Calculated properties

tetragonal bismuth(III) oxyiodide (space group No. 129)
functional: r²SCAN+rVV10
remark: the highest polar mode's
long-wavelength transverse optical (TO) phonon frequency: 448 1/cm

magnesium ferrite (space group No. 74)
functional: r²SCAN
remark: the highest polar mode's
long-wavelength transverse optical (TO) phonon frequency: 669 1/cm

B1 chromium(III) nitride
functional: r²SCAN, with PBEsol+U's ε∞
remark: from a repeat of the vibrations alone
long-wavelength transverse optical (TO) phonon frequency: 386 1/cm

yttrium aluminum garnet (Y<sub>3</sub>Al<sub>5</sub>O<sub>12</sub>)
functional: HSEsol
remark: the highest polar mode's
long-wavelength transverse optical (TO) phonon frequency: 805 1/cm

burnt lime
functional: SCAN
long-wavelength transverse optical (TO) phonon frequency: 287 1/cm
experimental value: zone-centre TO phonon = 295 cm⁻¹

cadmium(II) telluride
functional: OFR2
long-wavelength transverse optical (TO) phonon frequency: 140 1/cm
experimental value: zone-centre TO phonon = 140 cm⁻¹ (zincblende, 300 K, FIR reflectivity and Raman)

magnesium aluminium oxide spinel
functional: revPBE
remark: the highest polar mode's
long-wavelength transverse optical (TO) phonon frequency: 632 1/cm

zirconium trisulphide (space group No. 11)
functional: revPBE+D3
remark: the highest polar mode's
long-wavelength transverse optical (TO) phonon frequency: 507 1/cm

aluminium arsenide
functional: HSEsol
long-wavelength transverse optical (TO) phonon frequency: 365 1/cm
experimental value: zone-centre TO phonon = 362 cm⁻¹ (300 K)

rock-salt TiN (space group Fm-3m)
functional: r²SCAN+rVV10
long-wavelength transverse optical (TO) phonon frequency: 531 1/cm

rocksalt rubidium iodide
functional: revPBE+D3
long-wavelength transverse optical (TO) phonon frequency: 74.1 1/cm
experimental value: zone-centre TO phonon = 2.31 THz (NaCl type, infrared absorption)

cadmium dichloride (space group No. 166)
functional: BLYP
remark: it relaxed far from the starting structure; the highest polar mode's
long-wavelength transverse optical (TO) phonon frequency: 202 1/cm

rock-salt RbBr (space group Fm-3m)
functional: GGA-PBEsol
long-wavelength transverse optical (TO) phonon frequency: 85.2 1/cm
experimental value: zone-centre TO phonon = 10.9 meV, or 87.9 cm⁻¹

indium monoantimonide
functional: PET-OMAD, harmonic, on a structure that the potential relaxed and DFT didn't
long-wavelength transverse optical (TO) phonon frequency: 175 1/cm
experimental value: zone-centre TO phonon = 185 cm⁻¹ (cubic)

fluorite calcium difluoride
functional: rev-vdW-DF2
long-wavelength transverse optical (TO) phonon frequency: 251 1/cm
experimental value: zone-centre TO phonon = 270 cm⁻¹

double perovskite barium magnesium tungstate
functional: PBE0
remark: the highest polar mode's
long-wavelength transverse optical (TO) phonon frequency: 596 1/cm